β-Al<sub>1.25</sub>In<sub>0.25</sub>Ga<sub>0.5</sub>O<sub>3</sub>/β-Al<sub>0.25</sub>In<sub>0.25</sub>Ga<sub>1.5</sub>O<sub>3</sub>, pseudomorphic on β-Al<sub>1.25</sub>In<sub>0.25</sub>Ga<sub>0.5</sub>O<sub>3</sub>(001) by a dielectric-dependent hybrid with spin–orbit coupling (remark: this method failed a lab check: barrier for holes) → hole barrier from the first layer into the second -0.194 eV
LaAl<sub>0.25</sub>In<sub>0.75</sub>O<sub>3</sub>/CaHfO<sub>3</sub>, pseudomorphic on CaHfO<sub>3</sub>(001) by a dielectric-dependent hybrid with spin–orbit coupling → hole barrier from the first layer into the second 0.754 eV, calculated first layer's gap 5.331 eV, calculated second layer's gap 6.698 eV